First-principles data

Q: What does r2SCAN meta-GGA give for an In atom (bonded to 4 O; to 5 O without the defect; 2.39 Å from the defect) at an O vacancy (charge +2; the missing O was bonded to 3 In and 1 Zn; nearest metals In at 2.4 Å, In at 2.6 Å, Zn at 2.8 Å, In at 3.2 Å and Zn at 3.3 Å) in a-InGaZnO4 (low density, 5.24 g/cc) (remark: not checked against measurements; a learned potential made the glass; includes a lasting rearrangement of the glass; without the cell's charged background, about 0.2 eV higher per unit of positive charge; with the core hole its sign may differ)?
A: The ΔEB(In 1s, initial state) with respect to the pristine-film In average is 0.24 eV and the initial-state In 1s core-level binding energy shift relative to the same atom in the defect-free structure is 0.23 eV.